Calculated properties

Task: estimate the DFT-r2SCAN result for LaPtSi₂ in Cmcm.
Answer: magnetic moment per atom 0.00 μB per atom

Task: estimate the DFT-r2SCAN result for γ-MoNi₃.
Answer: magnetic moment per atom 0.00 μB per atom